DFT results

harmonic transition-state theory on RPBE//rev-vdW-DF2 run on dissociation of adsorbed N2H4 into 2 adsorbed NH2 on Ru(0001) at an O precoverage of 11.8 nm⁻², slab area 1.02 × 10⁻¹⁴ cm² per cell (remark: the layer rearranges into a higher form than its reference, and a lower one may exist; any barrier to entering the layer is left out) finished: log10 of the reactive uptake coefficient at 300 °C, excluding site blocking by the layer = -9.4
harmonic transition-state theory on r2SCAN+rVV10//rev-vdW-DF2 run on dissociation of adsorbed NH₃ into adsorbed NH₂ and H on Mo(110) with 2.3 preadsorbed Cp ligands per nm², A = 1.75 nm² (remark: the same calculation in rev-vdW-DF2 missed its lab check on clean surfaces' barriers; any barrier to entering the layer is left out) finished: log10 of the reactive uptake coefficient at 300 °C, excluding site blocking by the layer = -0.4